First-principles data

| Formula | Space group | Case | Method | Remark | Result |
|---|---|---|---|---|---|
| CaBi2HfO6 | R3 | -1.2% biaxial strain in the (0001) plane | GGA-PBEsol | - | total energy per atom referenced to zero strain 3.093 meV per atom; direction-averaged in-plane stress σip (positive for tension) -2.831 GPa |
| ordered Mg0.5Zn0.5O | R3m | +1% biaxial strain in the (0001) plane | PET-MAD-S 1.6 (machine-learned potential) | - | total energy per atom referenced to zero strain 2.106 meV per atom; direction-averaged in-plane stress σip (positive for tension) 2.713 GPa |
| In3GaSe2S2 | R3m | -1% biaxial strain in the (0001) plane | PBEsol+D3 | - | total energy per atom referenced to zero strain 1.504 meV per atom; direction-averaged in-plane stress σip (positive for tension) -0.966 GPa |
| Al2Se5 | C2/m | -2% uniaxial strain along [010] | SCAN+rVV10 | - | total energy per atom referenced to zero strain 3.072 meV per atom; uniaxial stress σ (positive in tension) -1.947 GPa |
| ordered MgSe0.125S0.125Te0.75 | Pm | +2% uniaxial strain along [010] | r²SCAN+D3(BJ) | - | total energy per atom referenced to zero strain 1.460 meV per atom; uniaxial stress σ (positive in tension) 0.756 GPa |
| Ba2WO5 | Pnma | +1% uniaxial strain along [001] | GGA-PBEsol | - | total energy per atom referenced to zero strain 0.570 meV per atom; uniaxial stress σ (positive in tension) 1.222 GPa |
| α-tin | - | -3% uniaxial strain along [110], other dimensions held | GFN1-xTB (tight binding) | - | total energy per atom referenced to zero strain 8.767 meV per atom; uniaxial stress σ (positive in tension) -2.774 GPa |
| cubic tetranickel nitride | - | +2.4% biaxial strain in the (001) plane | MS-B86bl | - | total energy per atom referenced to zero strain 11.65 meV per atom; direction-averaged in-plane stress σip (positive for tension) 8.360 GPa |
| ordered Mg0.75Zn0.25O | P3m1 | +2% uniaxial strain along [0001], other dimensions held | r²SCAN | - | total energy per atom referenced to zero strain 3.051 meV per atom; uniaxial stress σ (positive in tension) 4.411 GPa |
| wurtzite ZnTe | P63mc | +1.5% uniaxial strain along [0001] | GGA-PBEsol | - | total energy per atom referenced to zero strain 1.361 meV per atom; uniaxial stress σ (positive in tension) 1.305 GPa |
| Al6P2AsSb3 | P3m1 | +3% biaxial strain in the (11-20) plane, other dimensions held | GGA-PBEsol | - | total energy per atom referenced to zero strain 20.70 meV per atom; direction-averaged in-plane stress σip (positive for tension) 4.160 GPa |
| TiMoS4 | R3m | -2.4% uniaxial strain along [1-100] | GFN1-xTB (tight binding) | doubtful: it relaxed to a cell whose proportions differ from the given one's by over 8% | total energy per atom referenced to zero strain 3.876 meV per atom; uniaxial stress σ (positive in tension) -3.052 GPa |
| B1 zinc oxide | - | -0.5% uniaxial strain along [001] | GGA-PBEsol | - | total energy per atom referenced to zero strain 0.125 meV per atom; uniaxial stress σ (positive in tension) -0.735 GPa |
| NaLiAg2HfS4 | P-42m | -1% biaxial strain in the (001) plane | SCAN | - | total energy per atom referenced to zero strain 1.583 meV per atom; direction-averaged in-plane stress σip (positive for tension) -0.955 GPa |
| akimotoite (magnesium metasilicate) | R-3 | +1.5% uniaxial strain along [0001] | GGA-PBEsol | - | total energy per atom referenced to zero strain 1.841 meV per atom; uniaxial stress σ (positive in tension) 4.840 GPa |
| GaAl4P2As3 | I-4m2 | +1.5% uniaxial strain along [110] | r²SCAN | - | total energy per atom referenced to zero strain 1.364 meV per atom; uniaxial stress σ (positive in tension) 1.353 GPa |
| NaYRuH6 | F-43m | -2.4% biaxial strain in the (111) plane, other dimensions held | vdW-DF3-opt2 | - | total energy per atom referenced to zero strain 6.499 meV per atom; direction-averaged in-plane stress σip (positive for tension) -4.695 GPa |
| CaPdF6 | Fm-3m | +2% biaxial strain in the (111) plane | GGA-PBEsol | - | total energy per atom referenced to zero strain 1.812 meV per atom; direction-averaged in-plane stress σip (positive for tension) 0.841 GPa |
| hexagonal yttrium disilicide | - | +1.6% uniaxial strain along [0001] | PET-MAD-S 1.6 (machine-learned potential) | - | total energy per atom referenced to zero strain 1.984 meV per atom; uniaxial stress σ (positive in tension) 2.025 GPa |
| Sr4SbTe2Cl | I4/mmm | +1.2% biaxial strain in the (100) plane | GGA-PBEsol | - | total energy per atom referenced to zero strain 2.397 meV per atom; direction-averaged in-plane stress σip (positive for tension) 0.887 GPa |
| Sc2ZnGeO6 | R3 | +5.4% shear strain between [11-20] and [1-100] | SevenNet-l3i5 (machine-learned potential) | - | total energy per atom referenced to zero strain 8.404 meV per atom; shear stress τ 4.285 GPa |
| Fe4HfSi3 | P4/mmm | -1% biaxial strain in the (001) plane | r²SCAN | - | total energy per atom referenced to zero strain 3.505 meV per atom; direction-averaged in-plane stress σip (positive for tension) -4.972 GPa |
| rocksaline MgMoN2 | - | -3% biaxial strain in the (10-10) plane | rSCAN | - | total energy per atom referenced to zero strain 35.21 meV per atom; direction-averaged in-plane stress σip (positive for tension) -20.50 GPa |
| Sc2SiGeO7 | Cm | -0.75% biaxial strain in the (001) plane | GGA-PBEsol | - | total energy per atom referenced to zero strain 0.760 meV per atom; direction-averaged in-plane stress σip (positive for tension) -1.371 GPa |
| Ba3In2O6 | I4/mmm | +2% biaxial strain in the (110) plane | BEEF-vdW | - | total energy per atom referenced to zero strain 7.206 meV per atom; direction-averaged in-plane stress σip (positive for tension) 3.266 GPa |
| LaIBr2 | Cmc21 | -1% uniaxial strain along [100] | r²SCAN+D3(BJ) | - | total energy per atom referenced to zero strain 0.529 meV per atom; uniaxial stress σ (positive in tension) -0.490 GPa |
| Cu2HgSnS4 | I-42m | -1% uniaxial strain along [110] | r²SCAN+SOC | - | total energy per atom referenced to zero strain 0.494 meV per atom; uniaxial stress σ (positive in tension) -0.742 GPa |
| BeZn3Te4 | P-43m | -0.75% biaxial strain in the (111) plane | SevenNet-l3i5 (machine-learned potential) | - | total energy per atom referenced to zero strain 0.984 meV per atom; direction-averaged in-plane stress σip (positive for tension) -0.761 GPa |
| cotunnite hafnium oxide | Pnma | +1.2% biaxial strain in the (001) plane | GGA-PBEsol | - | total energy per atom referenced to zero strain 3.743 meV per atom; direction-averaged in-plane stress σip (positive for tension) 4.993 GPa |
| ordered In0.5Al0.5P0.5As0.5 | Pmm2 | +0.75% uniaxial strain along [001] | GFN1-xTB (tight binding) | - | total energy per atom referenced to zero strain 0.153 meV per atom; uniaxial stress σ (positive in tension) 0.275 GPa |
| Be3HgTe4 | P-43m | +1.5% biaxial strain in the (110) plane | LDA | - | total energy per atom referenced to zero strain 3.871 meV per atom; direction-averaged in-plane stress σip (positive for tension) 1.687 GPa |
| SiP | R3m | +1% uniaxial strain along [1-100] | SevenNet-l3i5+D3(BJ) (machine-learned potential) | - | total energy per atom referenced to zero strain 0.764 meV per atom; uniaxial stress σ (positive in tension) 1.253 GPa |